First-principles data

Ni5PtFeMn [Immm, orthorhombic], uniaxially strained by +2% along [001], zero transverse strain; SevenNet-0 (machine-learned potential); strain energy: 3.088 meV/atom; uniaxial stress (+ tensile, − compressive): 4.106 GPa
NbSnS4, sheet, -0.75% uniaxial strain in its plane, at right angles to a shortest lattice vector; PET-OMat-S (machine-learned potential); strain energy: 0.462 meV/atom; 2D uniaxial stress σ (positive in tension): -0.508 N/m
Nb2Se3Te, sheet, +3% biaxial strain in its plane; CHGNet 0.3.0 (machine-learned potential); strain energy: 12.82 meV/atom; mean in-plane 2D stress (positive = tensile): 1.831 N/m
Ti4Si3Ge [Pmmm], +2% biaxial strain in the (010) plane; PET-OMat-S (machine-learned potential); strain energy: 6.067 meV/atom; mean in-plane stress σ∥ (positive = tensile): 2.760 GPa
SnSiC2 [P-4m2], -3% biaxial strain in the (110) plane; PBE+D3 (remark: doubtful); strain energy: 24.30 meV/atom; mean in-plane stress σ∥ (positive = tensile): -10.38 GPa
Cu3AgO2 [Cmce, orthorhombic], uniaxial strain ∥ [100]: -2%; DFT (PBEsol); strain energy: 0.675 meV/atom; uniaxial stress (+ tensile, − compressive): -0.748 GPa
ZrAl2SrO6 [Imm2, orthorhombic], (001) in-plane biaxial strain of +0.8%; rigid-ion Morse (force field); strain energy: 1.331 meV/atom; mean in-plane stress σ∥ (positive = tensile): 2.498 GPa
Sn3N4 [P31c, trigonal], uniaxially strained by +2.4% along [1-100], zero transverse strain; SevenNet-l3i5 (machine-learned potential); strain energy: 5.204 meV/atom; uniaxial stress (+ tensile, − compressive): 3.949 GPa
YLaO3 [P3m1, trigonal], (0001) in-plane biaxial strain of +2.4%; DFT (PBE); strain energy: 12.40 meV/atom; mean in-plane stress σ∥ (positive = tensile): 5.374 GPa
GeSiS2Se2 [C2], -0.5% uniaxial strain along [001]; DFT (LDA); strain energy: 0.066 meV/atom; uniaxial stress (+ tensile, − compressive): -0.127 GPa
ordered Mg0.2Zn0.8O [R3m, rhombohedral], -2.25% (0001) biaxial strain, out-of-plane dimension fixed; DFT (LDA); strain energy: 13.27 meV/atom; mean in-plane stress σ∥ (positive = tensile): -8.503 GPa
β-PtO2 [Pnnm], +2.4% biaxial strain in the (001) plane; PET-OMat-S (machine-learned potential); strain energy: 12.26 meV/atom; mean in-plane stress σ∥ (positive = tensile): 7.096 GPa
GaIn7As6Sb2 [Pm, monoclinic], (100) in-plane biaxial strain of +1.6%; PET-OMat-S (machine-learned potential); strain energy: 4.294 meV/atom; mean in-plane stress σ∥ (positive = tensile): 1.379 GPa
Cd4Se3Te [P3m1], -3% uniaxial strain along [0001]; DFT (PBEsol); strain energy: 4.529 meV/atom; uniaxial stress (+ tensile, − compressive): -1.587 GPa
ZnS [P63mc], -0.8% biaxial strain in the (0001) plane; PET-MAD-S 1.6+D3(BJ) (machine-learned potential); strain energy: 1.230 meV/atom; mean in-plane stress σ∥ (positive = tensile): -1.292 GPa
Na3SbS4 [I-43m, cubic], uniaxial strain ∥ [111]: -2%; DFT (PBEsol); strain energy: 0.340 meV/atom; uniaxial stress (+ tensile, − compressive): -0.263 GPa
ScInO3 [R32, rhombohedral], [1-100]–[0001] shear strain: +1.5%; DFT (PBEsol); strain energy: 0.594 meV/atom; τ: 1.037 GPa
S [P3_121, trigonal], (0001) in-plane biaxial strain of +0.75%; r2SCAN+D4; strain energy: 0.056 meV/atom; mean in-plane stress σ∥ (positive = tensile): 0.127 GPa
VTi3C2N2 [R3m, rhombohedral], -4.5% (0001) biaxial strain, out-of-plane dimension fixed; GFN1-xTB (tight binding); strain energy: 74.21 meV/atom; mean in-plane stress σ∥ (positive = tensile): -33.32 GPa
Re2TaS5Se, 2D slab, in-plane uniaxial ε = +1.2%, ⊥ shortest lattice translation; DFT (PBE); strain energy: 1.206 meV/atom; 2D uniaxial stress σ (positive in tension): 1.087 N/m
HfTi3VN5 [Cm], -1% biaxial strain in the (100) plane; MACE-MPA-0 (machine-learned potential); strain energy: 2.883 meV/atom; mean in-plane stress σ∥ (positive = tensile): -4.746 GPa
rhombohedral graphite (C) [R-3m], +2% biaxial strain in the (0001) plane; rev-vdW-DF2; strain energy: 24.58 meV/atom; mean in-plane stress σ∥ (positive = tensile): 22.53 GPa
InGa3B4O12 [R32], -2.4% biaxial strain in the (0001) plane, other dimensions held; DFT (PBE) (remark: doubtful); strain energy: 20.02 meV/atom
ordered Hf0.5Zr0.5Se2 [I-4m2, tetragonal], (001) in-plane biaxial strain of +1.5%; DFT (PBEsol); strain energy: 7.073 meV/atom; mean in-plane stress σ∥ (positive = tensile): 2.908 GPa